{"compound": "VAl5", "space_group": "P6322", "method": "r2SCAN", "remark": "metallic, and in good metals electrons carry most of the heat", "Pugh's ductility index (B/G)": 1.42, "longitudinal sound velocity [km/s]": 7.70, "sound velocity vT (shear mode) [km/s]": 4.64, "average elastic wave velocity vm [km/s]": 5.13, "Debye temperature [K]": 618, "κL,min [W/(m K)]": 1.5}
{"compound": "Rb2CuMgCl5", "space_group": "Cmc21", "method": "r2SCAN+rVV10", "hole effective mass along [100] [mₑ]": 1.6, "hole eff. mass (c direction) [mₑ]": 23}
{"compound": "Bi2O2(BO3)", "space_group": "Cmc21", "method": "r2SCAN", "calculated band gap [eV]": 0.0}
{"compound": "Ba3RuN3", "space_group": "P63/m", "method": "HSE06", "maximum magnitude of the atomic-sphere moment μ(Ru) [μB]": 0.72, "maximum magnitude of the atomic-sphere moment μ(N) [μB]": 0.20}
{"compound": "La2IrCu3Sn4", "space_group": "P-4m2", "method": "r2SCAN", "interband imaginary permittivity ε″ at 0.5 eV": 76, "interband imaginary permittivity ε″ at 0.75 eV": 39, "interband imaginary permittivity ε″ at 1 eV": 27, "interband imaginary permittivity ε″ at 1.25 eV": 24, "interband imaginary permittivity ε″ at 1.5 eV": 24, "interband imaginary permittivity ε″ at 2 eV": 16}
{"compound": "Ru4O3F9", "space_group": "P1", "method": "r2SCAN", "dNN(Ru–O) [Å]": 1.78, "dNN(Ru–F) [Å]": 1.99}
{"compound": "Ba2SrPuO6", "space_group": "P21/c", "method": "r2SCAN+U", "Vzz(Ba) [×10²¹ V/m²]": -7.99, "EFG asymmetry (Ba)": 0.10, "absolute value of the nuclear quadrupole coupling constant of barium [MHz]": 45.6, "highest Ba NQR frequency [MHz]": 22.8, "Vzz(Sr) [×10²¹ V/m²]": 1.56, "EFG asymmetry (Sr)": 0.41}
{"compound": "K2BeO2", "space_group": "P21/c", "method": "r2SCAN + spin-orbit coupling", "spin-splitting energy ΔE (VB) [meV]": 0.00, "valence-band linear Rashba/Dresselhaus spin-splitting coefficient [eV Å]": 0.00, "conduction-band spin splitting Δc [meV]": 0.00, "conduction band spin splitting parameter αc [eV Å]": 0.00}
{"compound": "Ag2PdF6", "space_group": "P-31m", "method": "r2SCAN", "per-atom electron population of the occupied Ag(4d) states": 9.8, "band center ε_4d − E_VBM of occupied Ag states [eV]": -1.05, "per-atom electron population of the occupied Pd(4d) states": 7.7, "band center ε_4d − E_VBM of occupied Pd states [eV]": -3.56, "per-atom electron population of the occupied F(2p) states": 5.6, "band center ε_2p − E_VBM of occupied F states [eV]": -3.86}
{"compound": "TiNb3Ga4", "space_group": "Pmn21", "method": "r2SCAN", "per-atom electron population of the occupied Ga(4p) states": 2.2, "band center ε_4p − EF of occupied Ga states [eV]": -3.39}
{"compound": "TiCrMnIr", "space_group": "F-43m", "method": "r2SCAN", "ωp [eV]": 0.62, "r.m.s. Fermi speed [×10⁵ m/s]": 2.76, "interconnect figure of merit ρλ [×10⁻¹⁶ Ω m²]": 390, "degree of spin polarization of the current [%]": -99}
{"compound": "AmICl", "space_group": "Pnma", "method": "r2SCAN+rVV10", "absolute value of the nuclear quadrupole coupling constant of chlorine [MHz]": 3.74, "highest Cl NQR frequency [MHz]": 1.90}
{"compound": "Sc3MgCo", "space_group": "P21/m", "method": "r2SCAN", "Sc 3d partial density of states at the Fermi level per eV per Sc atom": 0.82, "Co 3d partial density of states at the Fermi level per eV per Co atom": 0.34}
{"compound": "PdPt2Au8", "space_group": "C2/m", "method": "r2SCAN", "dNN(Pt–Au) [Å]": 2.83, "shortest Au–Au distance [Å]": 2.85, "dNN(Pd–Au) [Å]": 2.86}
{"compound": "KTlBi", "space_group": "C2/m", "method": "r2SCAN+rVV10", "volume [A^3/atom]": 35}
{"compound": "La12Ni6Ag", "space_group": "Im-3", "method": "r2SCAN", "modulus of elasticity in shear [GPa]": 11.8, "Young's modulus E [GPa]": 32.0, "Poisson's ratio ν": 0.36, "density [g/cm³]": 6.76, "B [GPa]": 37.7, "AU": 0.17}